DFT results

We ran LDA (VWN) on L10 iron platinum(110) surface [P4/mmm] (7.6-Å-thick slab) and found that its density of states within about 0.2 eV of the Fermi energy is 1.149 states/eV per atom and its largest local magnetic moment (spin contribution) is 3.023 μ_B.

We ran DFT-PBEsol on RhPt(10-10) surface [R-3m] (4.7-Å-thick slab) and found that its density of states within about 0.2 eV of the Fermi energy is 1.800 states/eV per atom.